Calculated properties

Crystal	Space group	System	Method	Average surface energy of the two slab faces [J m⁻²]	Average isotropic surface stress (positive = tensile) [N/m]
neodymium manganese silicide (NdMn2Si2)	I4/mmm	(001) surface plane, Nd termination above Si and, on the other side, Si termination above 2 Mn	DFT (r2SCAN)	1.67	0.3
monoclinic BaCaBO$_3$F(111) surface	Cm, no. 8	outermost layer half a plane of Ba, subsurface half a plane of F and O and, on the other side, outermost layer half a plane of F, subsurface half a plane of Ba and O	DFT (r2SCAN)	0.71	0.1